MgRu₂Sn₂ (space group P4/mbm, #127); r2SCAN; volume: 17.8 Å3/atom
KAgO2 (space group P2/m); PBEsol; volume: 15.6 Å3/atom